DFT results

a free-standing (101) slab of tetragonal (P42/nmc) HfO2 with 6 cation layers (indexed in a 3.6 × 3.6 × 5.2 Å basis, double-sided H2O adsorption, 2 per side per 45 Å² cell) was studied in r2SCAN on r2SCAN+rVV10 geometries (remark: the same calculation in r2SCAN+rVV10 missed its lab check), where its surface energy (mean of both faces, relative to the crystal and free H2O at 0 K) equals 0.24 J/m² and its energy change from the bare film (per H2O taken up, negative if favorable) equals -1.497 eV. Within PBEsol on r2SCAN+rVV10 geometries, an unsupported 5-cation-layer ZrO2 (111) slab cleaved from the monoclinic P21/c phase (with 4 adsorbed HF per face in a 49 Å² surface unit cell) (remark: not checked against measurements) is found to have a surface energy (mean of both faces, relative to the crystal and free HF at 0 K) of -0.83 J/m², an energy relative to the bulk monoclinic (P21/c) phase and free HF at 0 K of -255.9 meV per cation and an energy change from the bare film (per HF taken up, negative if favorable) of -1.629 eV. Within one-shot HSE06 on r2SCAN+rVV10 orbitals and geometries, a slab model of the antipolar orthorhombic Pbca Hf0.5Zr0.5O2 (010) surface (free-standing, 4 cation layers) (indices defined for lattice constants 10.0, 5.2, 5.1 Å, hafnium and zirconium occupying alternate planes, nothing adsorbed) (remark: not checked against measurements) is found to have a surface energy (mean of both faces) of 1.61 J/m², an energy relative to the bulk monoclinic (P21/c) phase of 691.8 meV per cation and an energy of the crystal that it was cut from relative to the bulk monoclinic (P21/c) phase of 54.8 meV per cation. The (110) surface plane of IrSi (iridium monosilicide) (space group Pnma) (outer planes as cut: Ir2/Si/Si/Ir2 at depths of 0.0/0.5/0.9/1.4 Å, axes: 5.6 × 3.3 × 6.3 Å) was studied in RPBE//rev-vdW-DF2 (remark: not checked against measurements), where its surface energy (at mid-range chemical potentials) equals 2.07 J/m². Within one-shot HSE06 on r2SCAN+rVV10 orbitals and geometries, a free-standing wurtzite (P6_3mc) AlN(0001) slab with 6 cation layers (2×2 slab, positive and negative faces covered with NH2⁻ and H⁺, respectively, at 3 per 33 Å² each) (remark: not checked against measurements) is found to have a surface energy (mean of both faces, relative to the crystal and free NH3 at 0 K) of 0.62 J/m² and an energy relative to the bulk wurtzite (P63mc) phase and free NH3 at 0 K of 107.1 meV per cation. Within one-shot HSE06 on r2SCAN+rVV10 orbitals and geometries, a free-standing (100) film of 8 cation layers cut from anatase (I41/amd) TiO2 (2×1 cell, with 2 × (O replaced by 2 F) on each face per 72 Å² cell) (remark: not checked against measurements) is found to have a surface energy (mean of both faces, relative to the crystal and free HF and H2O at 0 K) of 0.00 J/m², an energy change from the bare film (per O replaced by 2 F, taking up HF and giving off H2O, negative if favorable) of -1.538 eV and a change in ionisation energy from the bare film (from the bulk band edge, mean of both faces) of 1.27 eV. Within PBEsol on r2SCAN+rVV10 geometries, a free-standing wurtzite (P6_3mc) ZnO(11-20) slab with 3 cation layers (without adsorbed species) (remark: not checked against measurements) is found to have a surface energy (mean of both faces) of 1.09 J/m², an energy relative to the bulk wurtzite (P63mc) phase of 659.8 meV per cation and a magnitude of the difference between its faces' vacuum levels of 0.00 eV. Within rev-vdW-DF2, the (11-21) surface plane of TaSi2 (tantalum disilicide) (space group P6422) (outer planes as cut: TaSi2/Si/TaSi/Si at depths of 0.0/0.3/0.4/1.8 Å) (remark: not checked against measurements) is found to have a surface energy of 2.77 J/m². Within GGA-PBEsol, the (2 2 -1) facet of RuAl (ruthenium aluminide) (space group Pm-3m) (off-axis (110), non-reconstructed, step termination of lowest PBEsol energy at midpoint μ, min. coordination 7 at Al, aluminum surplus of 0.5 atoms/period after accounting for bulk and terraces) (remark: not checked against measurements) is found to have a surface energy (chemical potentials midway between the pure elements' limits) of 2.50 J/m². Within one-shot HSE06 on r2SCAN+rVV10 orbitals and geometries, a (100)-cut slab of B1-MgO (Fm-3m) with 8 cationic layers and vacuum on both sides (without adsorbed species) (remark: not checked against measurements) is found to have a surface energy (mean of both faces) of 0.98 J/m² and an energy relative to the bulk rock salt (Fm-3m) phase of 134.1 meV per cation. Within rev-vdW-DF2, the (131) surface plane of ScSi (scandium monosilicide) (space group Cmcm) (outer planes as cut: Sc/Si/Si/Sc at depths of 0.0/0.3/0.4/0.7 Å, axes: 4.0 × 9.9 × 3.7 Å) (remark: not checked against measurements) is found to have a surface energy of 1.66 J/m². Within rev-vdW-DF2, the (001) surface plane of CuAl (space group C2/m) (outer planes as cut: Al/Al/Cu2/AlCu at depths of 0.0/0.2/1.5/2.8 Å, axes: 12.1 × 4.1 × 6.9 Å) (remark: not checked against measurements) is found to have a surface energy (at mid-range chemical potentials) of 1.59 J/m², a surface energy (Al-poor limit) of 1.62 J/m² and a surface energy (Al-rich limit) of 1.56 J/m². The (103) surface plane of Al3Ta (tantalum trialuminide) (space group I4/mmm) (outer planes as cut: Al/Ta/Al/Al at depths of 0.0/0.6/1.1/1.7 Å, axes: 3.8 × 3.8 × 8.6 Å) was studied in optB88-vdW//rev-vdW-DF2 (remark: not checked against measurements), where its surface energy (at mid-range chemical potentials) equals 2.57 J/m².